compound; method; conduction band lineup (second layer measured from the first layer) [eV]; valence band lineup (first layer measured from the second layer) [eV]; calculated band gap Eg of the first layer [eV]; calculated band gap Eg of the second layer [eV]
AlGaAs (Al fraction 0.5)/GaAsP (P fraction 0.5625) heterostructure, pseudomorphic on GaAs(001); HSE06 with spin–orbit coupling; -0.113; -0.133; 1.956; 1.711